Relaxed structures from a DFT study of Cd on Ga's site next to Fe on Ga's site in GaN (P63mc)

They can include metastable forms and reference structures, such as a clean host or a free molecule. Learned potentials proposed many of the starting structures, and made any amorphous part.

A periodic cell (CdFeGa148N150, charge +1, net moment 3 μB), relaxed in r2SCAN:
300
Lattice="15.919 0 0 -7.9595 13.7863 0 0 0 15.5531" pbc="T T T"
Ga -0.001 1.829 0.004
Ga 3.178 1.841 0.003
Ga 9.56 1.85 0.004
Ga 12.738 1.832 0.003
Ga -1.594 4.577 0.01
Ga 1.601 4.562 0.013
Ga 4.779 4.591 0.003
Ga 7.96 4.595 0.001
Ga 11.139 4.581 0.007
Ga -3.212 7.328 0.009
Ga 0.028 7.271 0.011
Ga 3.198 7.34 0.01
Ga 6.372 7.351 0.003
Ga 9.549 7.35 -0.001
Cd -1.578 10.107 0.003
Ga 4.796 10.115 0.007
Ga 7.951 10.113 0.004
Ga -6.366 12.865 0
Ga 0.001 12.904 -0.001
Ga 3.19 12.872 0.003
Ga 6.37 12.869 0.003
N 0.006 7.349 1.949
N 1.588 10.098 1.937
N -3.18 12.866 1.95
N -0.001 1.835 1.955
N 3.182 1.837 1.955
N 6.368 1.838 1.95
N 9.555 1.839 1.955
N 12.735 1.835 1.954
N -1.591 4.592 1.958
N 1.593 4.587 1.961
N 4.775 4.594 1.954
N 7.961 4.595 1.953
N 11.144 4.591 1.957
N -3.186 7.347 1.958
N 3.186 7.349 1.957
N 6.368 7.352 1.954
N 9.552 7.351 1.953
N -4.774 10.105 1.952
N 4.776 10.109 1.955
N 7.957 10.109 1.954
N -6.366 12.864 1.952
N 0 12.869 1.951
N 3.181 12.862 1.952
N 6.366 12.865 1.954
N -1.579 10.097 2.16
Ga 1.593 0.915 2.593
Ga 4.776 0.917 2.591
Ga 7.96 0.922 2.592
Ga 11.142 0.918 2.594
Ga 14.327 0.916 2.595
Ga 0 3.67 2.6
Ga 3.188 3.671 2.599
Ga 6.369 3.675 2.592
Ga 9.55 3.676 2.596
Ga 12.734 3.672 2.598
Ga -1.596 6.431 2.597
Ga 1.599 6.423 2.6
Ga 4.781 6.429 2.597
Ga 7.961 6.432 2.593
Ga 11.14 6.429 2.597
Ga -3.193 9.181 2.627
Ga 0.011 9.177 2.639
Ga 3.189 9.185 2.595
Ga 6.37 9.188 2.597
Ga 9.551 9.19 2.593
Ga -4.77 11.944 2.59
Ga 1.584 11.948 2.589
Ga 4.776 11.948 2.595
Ga 7.961 11.947 2.593
Ga -1.591 11.956 2.621
N 1.591 0.919 4.545
N 4.774 0.922 4.544
N 7.962 0.922 4.545
N 11.144 0.918 4.545
N 14.327 0.918 4.547
N 3.185 3.676 4.55
N 6.368 3.678 4.544
N 9.551 3.677 4.547
N 12.736 3.675 4.549
N 4.776 6.434 4.549
N 7.959 6.434 4.545
N 3.186 9.19 4.546
N 6.367 9.19 4.548
N 9.548 9.19 4.546
N -4.775 11.947 4.546
N 1.591 11.944 4.543
N 4.776 11.947 4.546
N 7.958 11.948 4.545
N 0 3.675 4.551
N -1.59 6.433 4.55
N 1.594 6.429 4.55
N 11.143 6.43 4.55
N -3.198 9.18 4.58
N 0.02 9.177 4.586
N -1.591 11.964 4.575
Ga 0 1.835 5.186
Ga 3.183 1.837 5.183
Ga 6.367 1.839 5.181
Ga 9.552 1.84 5.183
Ga 12.736 1.837 5.185
Ga -1.592 4.593 5.187
Ga 1.593 4.591 5.189
Ga 4.777 4.594 5.186
Ga 7.959 4.596 5.184
Ga 11.142 4.593 5.186
Ga -3.186 7.346 5.197
Ga 0.004 7.341 5.199
Ga 3.185 7.351 5.187
Ga 6.369 7.352 5.186
Ga 9.55 7.353 5.184
Ga -4.783 10.111 5.193
Ga -1.593 10.11 5.172
Ga 1.602 10.111 5.197
Ga 4.778 10.11 5.185
Ga 7.959 10.11 5.184
Ga -6.368 12.867 5.181
Ga -3.188 12.873 5.19
Ga 0.003 12.873 5.189
Ga 3.185 12.867 5.181
Ga 6.369 12.867 5.184
N -0.001 1.839 7.139
N 3.181 1.841 7.137
N 6.367 1.842 7.134
N 9.553 1.841 7.136
N 12.736 1.839 7.139
N -1.592 4.596 7.142
N 1.591 4.598 7.144
N 4.775 4.597 7.139
N 7.959 4.597 7.137
N 11.144 4.595 7.139
N 3.182 7.354 7.145
N 6.367 7.354 7.139
N 9.55 7.353 7.137
N -4.78 10.112 7.146
N -1.593 10.113 7.136
N 1.597 10.114 7.149
N 4.774 10.11 7.14
N 7.957 10.111 7.137
N -6.371 12.869 7.134
N -3.188 12.872 7.142
N 0.004 12.873 7.143
N 3.185 12.87 7.135
N 6.367 12.868 7.137
N -3.182 7.349 7.152
N 0.001 7.348 7.152
Ga 1.591 0.92 7.774
Ga 4.775 0.926 7.772
Ga 7.959 0.929 7.77
Ga 11.143 0.922 7.773
Ga 14.327 0.919 7.775
Ga 0 3.674 7.777
Ga 3.185 3.677 7.776
Ga 6.368 3.679 7.774
Ga 9.551 3.679 7.774
Ga 12.734 3.676 7.776
Ga -1.591 6.43 7.779
Ga 1.594 6.432 7.781
Ga 4.778 6.433 7.776
Ga 7.959 6.434 7.775
Ga 11.139 6.432 7.775
Ga -3.185 9.194 7.768
Ga -0.003 9.194 7.757
Ga 3.187 9.191 7.777
Ga 6.368 9.191 7.775
Ga 9.547 9.19 7.774
Ga 7.959 11.95 7.774
Ga -4.781 11.953 7.771
Ga -1.593 11.954 7.763
Ga 1.595 11.956 7.77
Ga 4.777 11.95 7.773
N 1.59 0.921 9.728
N 4.775 0.929 9.723
N 7.96 0.932 9.721
N 11.144 0.922 9.728
N 14.327 0.92 9.73
N -0.001 3.677 9.732
N 3.181 3.682 9.73
N 6.367 3.682 9.729
N 9.552 3.681 9.727
N 12.737 3.68 9.732
N -1.585 6.436 9.742
N 1.587 6.44 9.747
N 4.773 6.437 9.732
N 7.959 6.436 9.73
N 11.141 6.434 9.727
N -3.181 9.194 9.733
N -0.002 9.197 9.721
N 3.179 9.193 9.741
N 6.364 9.193 9.731
N 9.547 9.191 9.727
N 7.958 11.95 9.728
N -4.781 11.953 9.72
N -1.591 11.957 9.724
N 1.594 11.954 9.727
N 4.775 11.95 9.729
Ga -0.001 7.366 10.347
Ga -1.592 10.123 10.338
Ga 1.586 10.12 10.331
Ga -3.194 12.878 10.348
Ga 0.003 12.885 10.346
Ga 0 1.837 10.367
Ga 3.181 1.841 10.364
Ga 6.366 1.845 10.365
Ga 9.552 1.845 10.363
Ga 12.737 1.84 10.365
Ga -1.59 4.592 10.369
Ga 1.59 4.592 10.368
Ga 4.776 4.597 10.367
Ga 7.959 4.598 10.367
Ga 11.143 4.596 10.366
Ga -3.189 7.349 10.355
Ga 3.187 7.352 10.37
Ga 6.368 7.354 10.367
Ga 9.55 7.355 10.367
Ga -4.783 10.118 10.351
Ga 4.777 10.115 10.364
Ga 7.958 10.113 10.364
Ga -6.371 12.87 10.366
Ga 3.188 12.873 10.363
Ga 6.368 12.869 10.366
N -0.002 1.838 12.321
N 3.178 1.841 12.317
N 6.365 1.842 12.318
N 9.556 1.844 12.316
N 12.736 1.838 12.32
N -1.586 4.6 12.325
N 1.586 4.598 12.322
N 4.773 4.598 12.321
N 7.96 4.598 12.32
N 11.146 4.594 12.319
N -3.182 7.337 12.302
N 3.18 7.353 12.326
N 6.366 7.355 12.321
N 9.553 7.356 12.321
N -4.776 10.118 12.298
N -1.536 10.098 12.322
N 1.548 10.105 12.321
N 4.761 10.112 12.32
N 7.955 10.112 12.318
N -6.371 12.867 12.32
N -3.196 12.873 12.294
N 0.013 12.888 12.292
N 3.18 12.862 12.32
N 6.364 12.866 12.32
N 0.001 7.385 12.357
Ga -3.215 9.164 12.945
Fe 0.017 9.179 12.944
Ga -1.587 12.01 12.94
Ga 1.591 0.918 12.962
Ga 4.772 0.926 12.96
Ga 7.961 0.939 12.96
Ga 11.141 0.925 12.961
Ga 14.327 0.917 12.961
Ga 0 3.669 12.968
Ga 3.187 3.673 12.962
Ga 6.368 3.68 12.961
Ga 9.551 3.68 12.961
Ga 12.73 3.674 12.963
Ga -1.621 6.423 12.981
Ga 1.617 6.416 12.984
Ga 4.784 6.429 12.964
Ga 7.96 6.435 12.962
Ga 11.135 6.428 12.964
Ga 3.192 9.176 12.971
Ga 6.367 9.189 12.961
Ga 9.548 9.192 12.962
Ga 7.959 11.95 12.962
Ga -4.776 11.952 12.958
Ga 1.578 11.982 12.963
Ga 4.776 11.951 12.964
N 0.212 9.029 14.728
N -3.351 9.084 14.836
N -1.586 12.143 14.83
N 1.59 0.918 14.914
N 4.762 0.949 14.909
N 11.144 0.918 14.912
N 14.326 0.916 14.913
N 7.978 0.953 14.909
N 0 3.669 14.918
N 3.188 3.673 14.912
N 6.369 3.681 14.912
N 9.551 3.678 14.911
N 12.735 3.67 14.914
N -1.594 6.424 14.922
N 1.621 6.391 14.921
N 4.781 6.43 14.914
N 7.957 6.432 14.913
N 11.125 6.402 14.912
N 3.216 9.182 14.911
N 6.366 9.188 14.91
N 9.519 9.188 14.91
N -4.773 11.947 14.91
N 1.589 11.944 14.909
N 4.776 11.948 14.914
N 7.957 11.949 14.913
Ga 6.367 1.843 15.549
Ga -4.802 10.104 15.55
Ga -3.187 12.895 15.545
Ga 1.656 10.119 15.551

A periodic cell (CdFeGa148N150, net moment 4 μB), relaxed in r2SCAN:
300
Lattice="15.919 0 0 -7.9595 13.7863 0 0 0 15.5531" pbc="T T T"
Ga -0.001 1.837 -0.001
Ga 3.183 1.839 0.001
Ga 6.367 1.841 -0.001
Ga 9.551 1.839 0
Ga 12.735 1.836 0
Ga 1.591 4.594 -0.001
Ga 4.775 4.596 0
Ga 7.959 4.596 -0.001
Ga 11.143 4.593 0.001
Ga 3.184 7.353 -0.001
Ga 6.367 7.353 0.001
Ga -4.777 10.112 0.004
Ga 4.775 10.111 0
Ga 3.184 12.868 0
Ga 6.366 12.867 0.001
N -1.592 4.587 1.95
N -3.18 7.335 1.933
N 9.551 7.337 1.932
N -1.577 10.124 1.921
N 7.947 10.116 1.934
N -6.381 12.875 1.931
N -3.17 12.88 1.93
N -0.003 1.838 1.95
N 3.183 1.839 1.954
N 6.37 1.844 1.95
N 9.552 1.839 1.953
N 12.734 1.835 1.953
N 1.59 4.596 1.953
N 4.775 4.598 1.953
N 7.959 4.593 1.95
N 11.144 4.592 1.955
N -0.003 7.351 1.954
N 3.181 7.354 1.954
N 6.367 7.354 1.954
N -4.769 10.109 1.972
N 1.589 10.111 1.956
N 4.769 10.11 1.954
N 0.003 12.872 1.953
N 3.182 12.866 1.954
N 6.364 12.867 1.954
Ga -3.153 9.178 2.529
Ga 1.589 0.919 2.593
Ga 4.779 0.925 2.593
Ga 7.958 0.925 2.591
Ga 11.142 0.919 2.591
Ga 14.327 0.917 2.592
Ga 0 3.672 2.591
Ga 3.184 3.677 2.592
Ga 6.368 3.679 2.592
Ga 9.55 3.677 2.591
Ga 12.734 3.672 2.591
Ga -1.593 6.42 2.587
Ga 1.592 6.432 2.589
Ga 4.776 6.435 2.592
Ga 7.96 6.431 2.592
Ga 11.141 6.434 2.584
Ga -0.006 9.191 2.561
Ga 3.18 9.191 2.589
Ga 6.365 9.193 2.592
Ga 9.529 9.176 2.571
Ga 4.775 11.948 2.592
Ga 7.962 11.948 2.589
Ga -4.775 11.983 2.575
Ga -1.595 11.957 2.58
Ga 1.59 11.952 2.59
N 7.961 0.925 4.546
N 11.14 0.918 4.544
N 14.323 0.918 4.546
N 1.575 0.954 4.544
N 4.795 0.962 4.544
N 0.002 3.674 4.544
N 3.183 3.687 4.545
N 6.367 3.684 4.544
N 9.552 3.678 4.546
N 12.733 3.669 4.546
N -1.572 6.389 4.541
N 1.59 6.437 4.544
N 4.768 6.438 4.545
N 7.941 6.406 4.544
N 11.15 6.44 4.544
N -2.923 9.076 4.464
N 9.396 9.09 4.474
N -0.019 9.185 4.54
N 3.156 9.192 4.546
N 6.33 9.191 4.544
N -1.594 11.944 4.544
N 4.769 11.949 4.547
N 7.961 11.949 4.544
N 1.585 11.953 4.546
N -4.767 12.157 4.469
Ga -0.007 1.843 5.187
Ga 3.181 1.845 5.18
Ga 9.554 1.841 5.186
Ga 12.732 1.832 5.185
Ga 6.374 1.857 5.188
Ga -1.588 4.567 5.189
Ga 1.59 4.592 5.185
Ga 4.775 4.599 5.184
Ga 7.955 4.588 5.188
Ga 11.144 4.593 5.185
Ga -3.15 7.295 5.197
Ga -0.008 7.323 5.191
Ga 9.528 7.333 5.184
Ga 3.18 7.352 5.187
Ga 6.365 7.352 5.181
Cd -4.748 10.116 5.191
Fe -1.57 10.091 5.167
Ga 1.59 10.132 5.199
Ga 4.759 10.114 5.188
Ga 7.94 10.104 5.181
Ga -6.367 12.897 5.179
Ga -3.187 12.913 5.185
Ga -0.002 12.878 5.19
Ga 3.183 12.872 5.186
Ga 6.37 12.864 5.184
N -0.003 1.839 7.14
N 3.183 1.841 7.136
N 6.37 1.844 7.141
N 9.552 1.839 7.138
N 12.733 1.836 7.138
N -1.592 4.59 7.141
N 1.589 4.596 7.137
N 4.775 4.598 7.138
N 7.959 4.594 7.141
N 11.144 4.597 7.138
N -3.178 7.349 7.142
N -0.002 7.351 7.138
N 3.181 7.354 7.139
N 6.366 7.354 7.137
N 9.55 7.351 7.141
N -1.59 10.112 7.124
N 1.586 10.111 7.141
N 4.769 10.111 7.139
N 7.959 10.107 7.139
N -6.366 12.87 7.139
N -3.184 12.876 7.14
N -0.003 12.871 7.139
N 3.18 12.867 7.138
N 6.367 12.865 7.138
N -4.767 10.109 7.36
Ga 1.591 0.919 7.777
Ga 4.776 0.926 7.779
Ga 7.958 0.925 7.779
Ga 11.142 0.919 7.779
Ga 14.327 0.916 7.777
Ga 0.001 3.673 7.781
Ga 3.184 3.677 7.776
Ga 6.367 3.68 7.78
Ga 9.551 3.678 7.778
Ga 12.733 3.673 7.779
Ga -1.591 6.425 7.786
Ga 1.593 6.431 7.78
Ga 4.776 6.435 7.777
Ga 7.959 6.434 7.779
Ga 11.139 6.437 7.781
Ga -3.18 9.18 7.822
Ga 0 9.186 7.783
Ga 3.183 9.19 7.781
Ga 6.368 9.192 7.776
Ga 9.547 9.187 7.811
Ga 4.776 11.949 7.777
Ga 7.966 11.946 7.775
Ga -4.775 11.958 7.811
Ga -1.6 11.955 7.776
Ga 1.589 11.953 7.782
N 1.59 0.923 9.731
N 4.777 0.925 9.732
N 7.96 0.921 9.73
N 11.142 0.919 9.731
N 14.326 0.919 9.73
N 0.001 3.676 9.732
N 3.183 3.679 9.729
N 6.366 3.679 9.732
N 9.551 3.676 9.73
N 12.734 3.674 9.731
N -1.59 6.428 9.735
N 1.592 6.434 9.73
N 4.774 6.435 9.729
N 7.957 6.432 9.732
N 11.144 6.434 9.735
N 0.002 9.19 9.732
N 3.182 9.191 9.731
N 6.362 9.192 9.73
N -1.593 11.948 9.732
N 1.591 11.949 9.731
N 4.773 11.949 9.73
N 7.96 11.948 9.733
N -3.164 9.178 9.771
N 9.534 9.181 9.766
N -4.775 11.969 9.767
Ga -0.001 1.838 10.369
Ga 3.183 1.84 10.368
Ga 6.368 1.842 10.369
Ga 9.551 1.839 10.37
Ga 12.735 1.836 10.37
Ga -1.592 4.59 10.371
Ga 1.592 4.595 10.37
Ga 4.774 4.597 10.369
Ga 7.959 4.596 10.369
Ga 11.143 4.594 10.369
Ga -3.181 7.344 10.385
Ga 9.547 7.348 10.381
Ga 0 7.35 10.371
Ga 3.184 7.353 10.37
Ga 6.366 7.354 10.368
Ga -4.777 10.112 10.356
Ga -1.586 10.112 10.382
Ga 1.593 10.111 10.37
Ga 4.774 10.111 10.369
Ga 7.953 10.111 10.38
Ga -6.372 12.873 10.38
Ga -3.182 12.876 10.38
Ga -0.001 12.87 10.368
Ga 3.184 12.868 10.37
Ga 6.368 12.867 10.367
N -0.002 1.838 12.321
N 3.183 1.841 12.32
N 6.369 1.841 12.322
N 9.552 1.839 12.322
N 12.734 1.837 12.322
N -1.592 4.592 12.323
N 1.591 4.596 12.323
N 4.775 4.597 12.322
N 7.959 4.595 12.322
N 11.143 4.592 12.321
N -3.183 7.347 12.334
N 9.55 7.348 12.332
N 0.001 7.352 12.322
N 3.183 7.353 12.323
N 6.365 7.353 12.321
N -4.776 10.11 12.32
N -1.587 10.112 12.333
N 1.593 10.111 12.322
N 4.773 10.111 12.322
N 7.954 10.111 12.331
N -6.372 12.871 12.331
N -3.181 12.872 12.33
N 0.003 12.87 12.319
N 3.183 12.868 12.323
N 6.364 12.868 12.32
Ga 1.591 0.923 12.961
Ga 4.775 0.925 12.96
Ga 7.959 0.922 12.96
Ga 11.143 0.919 12.961
Ga 14.326 0.918 12.96
Ga 0 3.675 12.961
Ga 3.184 3.677 12.962
Ga 6.367 3.678 12.961
Ga 9.551 3.676 12.961
Ga 12.734 3.674 12.961
Ga -1.589 6.429 12.961
Ga 1.593 6.432 12.961
Ga 4.775 6.434 12.961
Ga 7.956 6.432 12.961
Ga 11.142 6.428 12.961
Ga -3.187 9.192 12.957
Ga 0.003 9.189 12.96
Ga 3.184 9.191 12.961
Ga 6.364 9.19 12.962
Ga 9.553 9.193 12.959
Ga -4.776 11.947 12.958
Ga 1.592 11.95 12.96
Ga 4.775 11.949 12.961
Ga -1.589 11.954 12.958
Ga 7.955 11.951 12.961
N 1.592 0.925 14.91
N 4.775 0.927 14.91
N 7.96 0.921 14.913
N 11.142 0.919 14.915
N 14.326 0.919 14.913
N 0.001 3.675 14.913
N 3.184 3.678 14.915
N 6.367 3.679 14.913
N 9.551 3.676 14.914
N 12.734 3.674 14.914
N -1.587 6.428 14.912
N 1.592 6.433 14.915
N 4.774 6.435 14.915
N 7.954 6.432 14.911
N 11.143 6.427 14.909
N -3.184 9.19 14.914
N 0.005 9.187 14.911
N 3.182 9.191 14.915
N 6.362 9.189 14.912
N 9.552 9.192 14.915
N -4.775 11.949 14.914
N 1.591 11.949 14.915
N 4.774 11.948 14.914
N -1.587 11.955 14.905
N 7.954 11.951 14.908
Ga -3.184 7.344 15.535
Ga 0 7.349 15.548
Ga 9.55 7.347 15.542
Ga -1.587 10.117 15.526
Ga 1.593 10.111 15.549
Ga 7.954 10.113 15.543
Ga -6.373 12.871 15.542
Ga -3.181 12.874 15.539
Ga -1.592 4.59 15.551
Ga 0.001 12.871 15.551

A periodic cell (CdFeGa148N150, charge -1, net moment 5 μB), relaxed in r2SCAN:
300
Lattice="15.919 0 0 -7.9595 13.7863 0 0 0 15.5531" pbc="T T T"
Ga 6.371 1.836 0.003
Ga 9.549 1.838 0.002
Ga 12.73 1.836 0.005
Ga -1.593 4.601 0.005
Ga 4.773 4.598 0.002
Ga 7.958 4.596 0.002
Ga 11.143 4.596 0.002
Ga -3.185 7.355 0.002
Ga -0.001 7.352 0.001
Ga 3.185 7.354 0.002
Ga 6.366 7.353 0.001
Ga 9.55 7.354 0.002
Ga -4.772 10.108 0.003
Ga -1.592 10.11 0.001
Ga 1.591 10.11 0
Ga 4.775 10.108 0.002
Ga 7.956 10.111 0.002
Ga 0 12.867 0.001
Ga 3.184 12.868 0.001
N 3.372 1.948 1.874
N -0.207 1.957 1.867
N -6.369 12.649 1.874
N 6.409 1.84 1.953
N 9.549 1.84 1.953
N 12.689 1.841 1.954
N -1.617 4.634 1.954
N 1.591 4.6 1.953
N 4.797 4.632 1.952
N 7.963 4.599 1.954
N 11.137 4.599 1.954
N 9.55 7.348 1.954
N -3.187 7.353 1.953
N 0 7.358 1.955
N 3.183 7.358 1.955
N 6.368 7.352 1.953
N -4.757 10.073 1.953
N -1.589 10.109 1.954
N 1.591 10.11 1.953
N 4.771 10.108 1.955
N 7.938 10.073 1.952
N -3.183 12.866 1.95
N 0.002 12.865 1.954
N 3.179 12.865 1.955
N 6.363 12.866 1.953
Cd 1.584 0.924 2.583
Ga 4.8 0.932 2.583
Ga 7.97 0.918 2.595
Ga 11.127 0.917 2.595
Ga 14.291 0.929 2.588
Ga -0.026 3.702 2.588
Ga 3.207 3.692 2.584
Ga 6.367 3.677 2.586
Ga 9.55 3.677 2.591
Ga 12.732 3.678 2.588
Ga -1.598 6.448 2.595
Ga 1.591 6.432 2.591
Ga 4.78 6.446 2.594
Ga 7.958 6.434 2.591
Ga 11.142 6.435 2.591
Ga -3.177 9.182 2.595
Ga 0.001 9.193 2.592
Ga 3.181 9.192 2.593
Ga 6.359 9.181 2.594
Ga 9.55 9.191 2.586
Ga -4.775 11.921 2.583
Ga 1.591 11.946 2.592
Ga 4.776 11.949 2.591
Ga 7.957 11.92 2.584
Ga -1.596 11.95 2.59
N 4.778 0.922 4.546
N 7.962 0.918 4.55
N 14.319 0.921 4.55
N -0.006 3.682 4.55
N 3.186 3.68 4.547
N 6.367 3.677 4.544
N 9.55 3.676 4.546
N 12.733 3.678 4.546
N 1.591 6.435 4.547
N 4.775 6.438 4.549
N 7.958 6.434 4.546
N 11.142 6.435 4.546
N -3.182 9.189 4.55
N 0 9.192 4.547
N 3.181 9.192 4.547
N 6.363 9.189 4.549
N 9.55 9.19 4.544
N -4.777 11.944 4.546
N -1.593 11.949 4.546
N 1.59 11.947 4.547
N 4.774 11.948 4.547
N 7.957 11.944 4.547
N 11.137 0.918 4.55
N -1.594 6.439 4.55
N 1.588 0.921 4.769
Ga -0.009 1.843 5.213
Ga 3.187 1.842 5.211
Ga 6.365 1.838 5.182
Ga 9.549 1.839 5.187
Ga 12.732 1.838 5.184
Ga -1.594 4.598 5.184
Ga 1.592 4.59 5.182
Ga 4.774 4.596 5.182
Ga 7.957 4.595 5.182
Ga 11.142 4.596 5.182
Ga -3.186 7.354 5.187
Ga 0 7.353 5.184
Ga 3.182 7.353 5.184
Ga 6.367 7.353 5.187
Ga 9.55 7.354 5.182
Ga -4.776 10.112 5.182
Ga -1.593 10.112 5.184
Ga 1.591 10.111 5.185
Ga 4.774 10.111 5.184
Ga 7.957 10.111 5.182
Ga -6.37 12.862 5.211
Ga -3.191 12.871 5.179
Ga -0.003 12.867 5.184
Ga 3.183 12.867 5.184
Ga 6.372 12.87 5.182
N 6.371 1.839 7.138
N 9.55 1.84 7.14
N 12.728 1.839 7.14
N -1.596 4.6 7.14
N 1.591 4.596 7.141
N 4.778 4.6 7.138
N 7.959 4.597 7.137
N 11.141 4.597 7.137
N -3.186 7.353 7.14
N -0.001 7.354 7.138
N 3.183 7.354 7.138
N 6.368 7.353 7.14
N 9.55 7.352 7.137
N -4.775 10.106 7.138
N -1.592 10.11 7.138
N 1.591 10.11 7.139
N 4.774 10.11 7.138
N 7.956 10.106 7.138
N -3.185 12.868 7.139
N 0 12.867 7.138
N 3.182 12.867 7.138
N 6.366 12.867 7.141
N 3.202 1.85 7.172
N -0.022 1.85 7.173
N -6.369 12.845 7.172
Ga 1.59 0.92 7.756
Ga 4.78 0.92 7.784
Ga 7.959 0.919 7.775
Ga 11.141 0.919 7.776
Ga 14.32 0.92 7.786
Ga -0.004 3.682 7.786
Ga 3.186 3.682 7.785
Ga 6.367 3.677 7.774
Ga 9.55 3.678 7.776
Ga 12.733 3.677 7.775
Ga -1.594 6.436 7.776
Ga 1.591 6.433 7.774
Ga 4.775 6.435 7.776
Ga 7.959 6.434 7.776
Ga 11.141 6.434 7.776
Ga -3.184 9.191 7.775
Ga -0.001 9.191 7.777
Ga 3.183 9.191 7.777
Ga 6.366 9.19 7.776
Ga 9.55 9.191 7.774
Ga -4.774 11.943 7.784
Ga -1.594 11.949 7.774
Ga 1.591 11.948 7.777
Ga 4.775 11.949 7.774
Ga 7.956 11.943 7.785
N 1.591 0.919 9.723
N 4.781 0.917 9.736
N 7.961 0.918 9.729
N 11.141 0.918 9.729
N 14.321 0.918 9.738
N -0.002 3.682 9.738
N 3.184 3.682 9.736
N 6.369 3.678 9.727
N 9.551 3.677 9.73
N 12.732 3.678 9.728
N -1.593 6.436 9.729
N 1.591 6.438 9.727
N 4.775 6.436 9.729
N 7.959 6.434 9.73
N 11.142 6.434 9.73
N -3.183 9.19 9.729
N 0 9.191 9.73
N 3.182 9.191 9.73
N 6.365 9.19 9.729
N 9.551 9.189 9.727
N -4.772 11.944 9.736
N -1.589 11.946 9.727
N 1.591 11.948 9.73
N 4.771 11.946 9.727
N 7.955 11.944 9.736
Ga 0.002 1.837 10.366
Ga 3.181 1.837 10.363
Ga 6.37 1.84 10.368
Ga 9.551 1.838 10.369
Ga 12.732 1.84 10.369
Ga -1.595 4.597 10.369
Ga 1.592 4.6 10.368
Ga 4.777 4.597 10.369
Ga 7.959 4.596 10.37
Ga 11.142 4.596 10.37
Ga -3.185 7.353 10.369
Ga -0.001 7.353 10.369
Ga 3.183 7.353 10.369
Ga 6.367 7.353 10.369
Ga 9.551 7.353 10.37
Ga -4.776 10.107 10.368
Ga -1.592 10.11 10.368
Ga 1.591 10.11 10.37
Ga 4.775 10.11 10.369
Ga 7.959 10.107 10.369
Ga -6.368 12.87 10.363
Ga -3.181 12.865 10.367
Ga -0.001 12.867 10.368
Ga 3.183 12.867 10.369
Ga 6.363 12.865 10.368
N 0.001 1.838 12.321
N 3.186 1.839 12.315
N 6.373 1.842 12.317
N 9.551 1.839 12.32
N 12.729 1.842 12.317
N -1.599 4.599 12.317
N 1.593 4.602 12.313
N 4.781 4.599 12.317
N 7.96 4.596 12.322
N 11.142 4.596 12.322
N -3.185 7.352 12.32
N -0.001 7.353 12.322
N 3.183 7.354 12.321
N 6.367 7.353 12.32
N 9.551 7.352 12.322
N -4.776 10.103 12.317
N -1.592 10.109 12.321
N 1.591 10.11 12.322
N 4.774 10.11 12.321
N 7.959 10.104 12.317
N -6.368 12.864 12.315
N -3.178 12.864 12.313
N 0.001 12.867 12.321
N 3.183 12.867 12.322
N 6.362 12.863 12.313
Ga 1.597 0.916 12.971
Ga 4.78 0.917 12.95
Ga 7.96 0.919 12.961
Ga 11.143 0.92 12.963
Ga 14.321 0.916 12.951
Ga 0 3.683 12.951
Ga 3.184 3.681 12.95
Ga 6.367 3.676 12.963
Ga 9.551 3.676 12.962
Ga 12.735 3.677 12.964
Ga -1.593 6.434 12.963
Ga 1.592 6.434 12.964
Ga 4.775 6.434 12.961
Ga 7.959 6.434 12.962
Ga 11.143 6.434 12.962
Ga -3.184 9.19 12.961
Ga -0.001 9.19 12.962
Ga 3.184 9.191 12.962
Ga 6.367 9.191 12.961
Ga 9.551 9.191 12.963
Ga -4.772 11.945 12.95
Ga -1.592 11.948 12.963
Ga 1.592 11.949 12.962
Ga 4.775 11.948 12.964
Ga 7.956 11.946 12.95
N 1.623 0.901 14.916
N 4.801 0.911 14.889
N 7.964 0.917 14.911
N 11.134 0.918 14.912
N 14.289 0.9 14.889
N -0.003 3.718 14.889
N 3.185 3.694 14.89
N 6.368 3.677 14.914
N 9.55 3.677 14.914
N 12.733 3.677 14.916
N -1.596 6.442 14.912
N 1.594 6.442 14.915
N 4.776 6.438 14.911
N 7.959 6.434 14.914
N 11.142 6.434 14.914
N -3.18 9.188 14.911
N 0 9.191 14.914
N 3.182 9.191 14.914
N 6.364 9.188 14.911
N 9.551 9.19 14.914
N -4.756 11.931 14.889
N -1.587 11.945 14.914
N 1.592 11.947 14.914
N 4.77 11.942 14.915
N 7.945 11.938 14.89
Fe -0.02 1.849 15.53
Ga 3.214 1.849 15.536
Ga -6.362 12.836 15.536
Ga -3.186 12.868 15.548
Ga 1.594 4.595 15.551
Ga 6.369 12.865 15.551
